With r²SCAN shifted to the HSE06 gap, we obtain for Ta(PO4)2 in Pnma an electronic part of the relative permittivity (εel) of 5.38, a Δn(λ → ∞) of 1.010, a Δn at 589 nm of 1.115, a direct absorption onset at α = 1 μm⁻¹ of 1.07 eV, a theoretical onset energy in excess of the band gap Eg of 0.00 eV and a direct absorption onset at α = 10 μm⁻¹ of 1.10 eV. With r²SCAN+U shifted to the HSE06 gap, we obtain for SrGeMoO5 in C2/c an electronic part of the relative permittivity (εel) of 6.11, a Δn(λ → ∞) of 1.307, a Δn at 589 nm of 1.321, a direct absorption onset at α = 1 μm⁻¹ of 1.29 eV, a theoretical onset energy in excess of the band gap Eg of 0.02 eV and a direct absorption onset at α = 10 μm⁻¹ of 1.29 eV.